Computed values

r2SCAN gives Sn₃Cu₂GeTe₆ [C2/m] a density of states N(E) averaged over approximately E_F ± 0.4 eV of 0.333 states/eV per atom.
BLYP predicts that PdBaPO₆ [P312] has an average volume per atom of 14 Å³ per atom.
PBEsol predicts that ZrHfCa₂Sb₄ [P2/m] has a density of states N(E) averaged over approximately E_F ± 0.2 eV of 0.219 states/eV per atom.
LDA predicts that CuAg₂SiO₄ [I-4] has a density of states N(E) averaged over approximately E_F ± 0.2 eV of 0.720 states/eV per atom, a spin polarisation of the electronic states near the Fermi level of -71.44 % and a maximum local spin moment of 0.472 Bohr magnetons.
PET-OMat-S (machine-learned potential) predicts that Rh₃Mn₂Sb [P-3m1] (biaxially strained by +3% in the (0001) plane) has an average volume per atom of 16 Å³ per atom.
r2SCAN gives WIr4 [I4/m] a density of 21.73 g/cc, an avg. NN distance r_NN of 2.708 Å, a lattice parameter along the a axis of 6.121 Å, a length of lattice vector c of 3.886 Å and a mean distance between the iridium site and the 12 closest atoms of 2.743 Å.
PBEsol gives Co₅Rh [P-62m] a density of 9.993 g/cc, an avg. NN distance r_NN of 2.477 Å, a lattice parameter along the a axis of 4.349 Å, a length of lattice vector c of 4.033 Å and a mean distance between the rhodium site and the 12 closest atoms of 2.510 Å.
PBEsol predicts that NiInSb [F-43m] has a min. optical phonon freq. at Γ (imag. as negative) of 142.6 cm-1.